We ran ωB97M-V//ωB97X-D3(BJ) on the gas-phase dissociative ionization e⁻ + TiCpH → TiCp + H⁺ + 2 e⁻ (remark: not checked against measurements; a ground state's spin is unsure) and found that its minimum energy thermochemically required for the reaction at 0 K is 16.71 eV.
When the gas-phase electron-impact dissociative ionization e + GeF2Br → GeF2⁺ + Br + 2e is calculated with r2SCAN-D4//ωB97X-D3(BJ) (remark: not checked against measurements), the minimum energy thermochemically required for the reaction at 0 K is 12.72 eV.
When the gas-phase ion-pair formation e⁻ + Ru(Me-amd)(CO)2 → Ru(CO)2⁺ + Me-amd⁻ + e⁻ (Me-amd: N,N'-dimethylacetamidinato) is calculated with ωB97M-V//ωB97X-D3(BJ) (remark: not checked against measurements; far from the other functionals), the minimum energy thermochemically required for the reaction at 0 K is 9.53 eV.
We ran B2GP-PLYP-D3(BJ)//ωB97X-D3(BJ) on the gas-phase ion-pair formation e⁻ + As(OEt)2 → As(OEt)⁻ + OEt⁺ (rearranged) + e⁻ (remark: not checked against measurements) and found that its minimum energy thermochemically required for the reaction at 0 K is 8.51 eV.
When the electron-attachment-induced fragmentation of vapor-phase YHCl2 into YHCl⁻ and neutral Cl is calculated with B2GP-PLYP-D3(BJ)//ωB97X-D3(BJ) (remark: not checked against measurements), the minimum energy thermochemically required for the reaction at 0 K is 4.20 eV.
We ran r2SCAN-D4//ωB97X-D3(BJ) on the gas-phase dissociative electron attachment e⁻ + GeH2(SMe2) → GeH2⁻ + Me2S (remark: not checked against measurements) and found that its minimum energy thermochemically required for the reaction at 0 K is -0.14 eV.
When the loss of F⁻ from BH2F on gas-phase electron attachment to leave neutral BH2 is calculated with r2SCAN-D4//ωB97X-D3(BJ) (remark: not checked against measurements), the minimum energy thermochemically required for the reaction at 0 K is 3.83 eV.
We ran B2GP-PLYP-D3(BJ)//ωB97X-D3(BJ) on the gas-phase reaction e + GaCl2(OH) → OH⁺ + GaCl2 + 2e (remark: not checked against measurements) and found that its minimum energy thermochemically required for the reaction at 0 K is 17.17 eV.